Simulation summary

With r2SCAN meta-GGA, we obtain for V substituting for Mo (site 2 of 3) in a sheet of TaMo3Se8 (1 in 9) an electron work function of 5.5 eV.
In experiments on CuSbS2 (Pnma), the work function is 4.73 eV (XPS). Calculations on the (100) surface of CuSbS2 in Pmn21 (3.9 Å film) with GGA-PBEsol yield an electron work function of 4.4 eV.